Calculated properties

[r²SCAN+rVV10] TaCl5 adsorbed on Ir(111)-(2×2)-O with 0.25 ML O in fcc hollows, adsorbed without dissociation, 0.98/nm² (remark: at best metastable, as a reacted form is lower in r2SCAN+rVV10; a bond of the surface opens): shortest Cl-Ir bond length between adsorbate and surface = 2.38 Å, shortest Ta-O bond length between adsorbate and surface = 1.81 Å, largest Ta-Cl bond length change, adsorbed minus free molecule = 0.390 Å